Computed values

According to DFT-r2SCAN, monoclinic K₅BrO₆ [C2/m, monoclinic] has an E_form of -0.9 eV per atom.

According to DFT-r2SCAN, tetragonal TiTaCuAu [P4mm, tetragonal] has an average QTAIM charge of Ti of 1.31 e, an average QTAIM charge of Ta of 0.24 e, an average QTAIM charge of Cu of -0.39 e and an average QTAIM charge of Au of -1.15 e.

At the DFT-r2SCAN level, tetragonal SrBe₂N₂ [I4/mcm, tetragonal] shows a me* (DOS) of 0.48 m₀, a conduction band effective density of states Nc at 300 K of 8.4e+18 cm^-3, an energy separation to the next conduction band of 1.13 eV, a mh* of 2.4 m₀, a DOS effective mass m*_DOS (holes) of 6.6 m₀ and a NV (300 K) of 4.2e+20 cm^-3.

At the r2SCAN+rVV10 level, Ba3LaS4 [P2/c] shows an elastic stiffness constant C11 of 94.0 GPa, an elastic stiffness constant C12 of 30.0 GPa, an elastic stiffness constant C13 of 42.1 GPa, an elastic stiffness constant C22 of 94.5 GPa, an elastic stiffness constant C23 of 41.4 GPa and an elastic stiffness constant C33 of 81.5 GPa.

At the DFT-r2SCAN level, orthorhombic Sr₂LaIn₃ [Cmmm, orthorhombic] shows an average volume per atom of 33 Å3/atom.

At the DFT-r2SCAN level, Pb3P6O6N8 [P-3] shows a me* in the ab plane of 0.78 m₀ and an electron effective mass along [001] of 0.60 m₀.

According to DFT-r2SCAN, hexagonal Sc₄GaSiC₂ [P6̄m2, hexagonal] has an elastic stiffness constant C11 of 202 GPa, an elastic stiffness constant C12 of 62.5 GPa, an elastic stiffness constant C13 of 40.2 GPa, an elastic stiffness constant C33 of 223 GPa and an elastic stiffness constant C44 of 56.9 GPa.

According to DFT-r2SCAN, tetragonal Pd₉Al₂Te [P4/mmm, tetragonal] has a DOS at the Fermi level (SOC included) of 0.66 per eV per atom.

At the DFT-r2SCAN level, monoclinic La₂Ag₂Ga₃ [C2/m, monoclinic] (remark: metallic, and in good metals electrons carry most of the heat) shows a ratio of bulk to shear moduli (K/G) of 2.32, a compressional wave velocity of 3.74 km s⁻¹, a transverse wave speed cT of 1.96 km s⁻¹, an average sound velocity of 2.19 km s⁻¹, a ΘD of 231 K and a minimal lattice thermal conductivity (k_min) of 0.54 W m-1 K-1.

At the DFT-r2SCAN level, rhombohedral Li₄RhH₆ [R3̄c, rhombohedral] shows an average QTAIM charge of Li of 0.88 e, an average QTAIM charge of Rh of -0.26 e and an average QTAIM charge of H of -0.54 e.

According to DFT-r2SCAN, trigonal Ca₂PtZn₆ [P3̄m1, trigonal] has a principal EFG component Vzz at the Ca site of 0.94 ×10²¹ V/m², a Ca quadrupolar asymmetry parameter ηQ of 0.00, a size of the Ca NMR quadrupolar coupling CQ of 0.932 MHz, a highest ν_NQR(Ca) of 0.200 MHz, a principal EFG component Vzz at the Zn site of -3.47 ×10²¹ V/m² and a Zn quadrupolar asymmetry parameter ηQ of 0.76.

At the DFT-r2SCAN level, monoclinic Cu₂Au₅Zn₂ [C2/m, monoclinic] shows an imaginary dielectric function ε2 (interband only) at 3 eV of 7.0 and an imaginary dielectric function ε2 (interband only) at 5 eV of 4.5.